Calculated properties

- Ru6Ge2Si [P-6]: DFT-PBEsol N(E) within ~0.2 eV of EF 0.801 states/eV per atom
- Pb2Si [Imm2]: DFT (LDA) N(E) within ~0.2 eV of EF 0.203 states/eV per atom